First-principles data

[HSE] ordered Ta₀.₅Nb₀.₅Te in P-62m: formation enthalpy = -0.07 eV atom⁻¹